Calculated properties

amorphous gallium zinc oxide with an atomic Ga:Zn ratio of 1:5, O atom (bonded to 4 Zn at 1.95 to 2.06 Å) (the lower in coupling of 2 such), defect-free, melt-quenched sample 6 by r²SCAN with semicore states (remark: such values missed their lab check; a learned potential made the glass) → ¹⁷O NMR quadrupolar coupling parameter C_Q -1.67 MHz